Simulation summary

HSE03 run on LaCo2Ga5 (010) [Immm], 13.7 Å film (remark: doubtful: it includes the strain energy of another functional's geometry) finished: surface energy = 1.32 J/m2
PET-OMat-S (machine-learned potential) run on Cu2NiAu3Ag3In6 [R3] finished: formation energy = -0.06 eV/atom
DFT (r2SCAN) run on TiMoAlN [P-3m1], O substituting for N (next to 6 Mo), 1 in 8 finished: density of states within about 0.4 eV of the Fermi level = 0.501 states/eV per atom
vdW-DF run on TiWCu (100) [P4/nmm], 7.8 Å film (remark: doubtful: it includes the strain energy of another functional's geometry) finished: surface energy = 2.63 J/m2
PET-MAD-S 1.6 (machine-learned potential) run on YHfP2 [R-3m] finished: volume = 20.1 Å³/atom
hybrid DFT (HSE06) run on ScGa [Cmcm], (100) surface, 4.0 Å film finished: work function = 3.26 eV
PBEsol+DMFT run on TiPd4 [I4/m] finished: theoretical band gap = 0.00 eV
DFT (r2SCAN) run on TiTa3Mo4 [P4/mmm], niobium incorporated on the tantalum sublattice (site 2 of 3), 1 in 12 finished: density of states within about 0.4 eV of the Fermi level = 0.982 states/eV per atom
hybrid DFT (HSE06) run on BaPd2Au [R-3m], (11-20) surface, 11.6 Å film finished: density of states within about 0.2 eV of the Fermi level = 0.291 states/eV per atom
DFT (PBEsol) run on Cu3Au-type MnPt3, niobium incorporated on the manganese sublattice, 1 in 8 finished: lattice constant a = 3.883 Å, mean distance from the doped site to its 12 nearest neighbours = 2.746 Å, change in volume per atom = 0.849 %
BLYP run on Ca2Ag3AuGe2S8 [P2] finished: mean electron effective mass = 0.63 m_e
DFT (PBEsol) run on ZrTi6Sn4 [R-3m], neutral vacant tin site (10-fold site), 33-atom cell finished: density of states within about 0.4 eV of the Fermi level = 1.093 states/eV per atom
DFT (r2SCAN) run on Sr2Pd3AuGa4 [P-4m2], aluminum incorporated on the gallium sublattice (site 1 of 3), 1 in 16 finished: density of states within about 0.4 eV of the Fermi level = 0.480 states/eV per atom
DFT (r2SCAN) run on Ti3Pt4Si4 [C2/m], neutral Pt interstitial, 33-atom cell finished: largest shift of a host atom = 0.858 Å
GAM run on RbCaCO3F (11-20) [P-6m2], 7.7 Å film (remark: doubtful: it includes the strain energy of another functional's geometry) finished: surface energy = 0.45 J/m2
SOGGA run on Li2TlAlSe4 [I-4], neutral vacant selenium site, 32-atom cell finished: theoretical widest gap near the Fermi level = 1.216 eV, theoretical gap between filled and empty levels = 1.216 eV